(001)-oriented B20 RuGe surface, 9.7-Å-thick slab | HSE03 | work function 4.59 eV
(101)-oriented KFe<sub>2</sub>As<sub>2</sub> surface [I4/mmm], 7.1-Å-thick slab | AM05 | work function 3.63 eV